Computed values

ScBiAl2O6 (I-42m), at 10 GPa
functional: DFT-LDA
change in cell volume: -4.070 %

trigonal yttrium cadmium selenide (Y₂CdSe₄) (P3m1), pressure: 1.5 GPa
functional: GGA-PBEsol
change in cell volume: -3.192 %

rhombohedral intermetallic AgPd₃Zn₄ (R3̄m), pressure: 4 GPa
functional: GGA-PBEsol
change in cell volume: -2.521 %

AgGaOTe (R3m), at 4 GPa
functional: DFT-LDA
change in cell volume: -6.642 %

tetragonal calcium zirconium tin oxide (Ca₂ZrSnO₆) (P4/mmm), pressure: 2.5 GPa
functional: GGA-PBE
change in cell volume: -1.563 %

tetragonal In₃O₄Br (P4/mmm), pressure: 8 GPa
functional: GGA-PBEsol
change in cell volume: -10.57 %

rhombohedral ruthenium iridium nickel silicide (Ru₂IrNiSi₈) (R3m), pressure: 10 GPa
functional: GGA-PBE
change in cell volume: -5.519 %

hexagonal yttrium indium gallium oxide (Y₂InGaO₆) (P6̄m2), pressure: 2 GPa
functional: GGA-PBEsol
change in cell volume: -1.184 %

tetragonal barium manganese antimonide (BaMnSb₂) (I4/mmm), pressure: 3 GPa
functional: GGA-PBEsol
change in cell volume: -5.927 %

YCoGa5 (P4/mmm), at 1.5 GPa
functional: GGA-PBE
change in cell volume: -1.674 %

LuBiAl2O6 (P4/mmm), at 7.5 GPa
functional: GGA-PBE
change in cell volume: -3.466 %

hexagonal AlB₂N₃ (P6̄m2), pressure: 6 GPa
functional: PBE+D3(BJ)
remark: doubtful
change in cell volume: -13.02 %

Mn2OSe (R-3m), at 15 GPa
functional: GGA-PBEsol
change in cell volume: -11.04 %

trigonal Ga₃PAs₂ (P3m1), pressure: 4 GPa
functional: GGA-PBE
change in cell volume: -5.228 %

hexagonal indium gallium nitride (InGaN₂) (P6₃mc), pressure: 8 GPa
functional: GGA-PBEsol
change in cell volume: -4.639 %

Hg3AsSe4I (P63mc), at 4.5 GPa
functional: GGA-PBEsol
change in cell volume: -12.76 %

MoReS2Te2 (P-6m2), at 1.5 GPa
functional: PBE+D3(BJ)
change in cell volume: -2.728 %

trigonal W₂SeTe₃ (P3m1), pressure: 4 GPa
functional: PBE+D3(BJ)
change in cell volume: -6.140 %

trigonal tin platinum telluride (Sn₄PtTe₁₀) (P3̄m1), pressure: 4 GPa
functional: rev-vdW-DF2
change in cell volume: -6.332 %

tetragonal intermetallic AlGa (P4/mmm), pressure: 4 GPa
functional: GGA-PBE
change in cell volume: -5.348 %

tetragonal Ti₂CS₂ (I4/mmm), pressure: 2 GPa
functional: PBE+D3(BJ)
change in cell volume: -4.468 %

trigonal Mg₃SSeTe (P3m1), pressure: 0.5 GPa
functional: GGA-PBE
change in cell volume: -1.133 %

trigonal GaBNAs (P3m1), pressure: 1.5 GPa
functional: rev-vdW-DF2
change in cell volume: -3.437 %

Pd4Au3Ag2In3 (P-3m1), at 12 GPa
functional: r²SCAN
change in cell volume: -7.055 %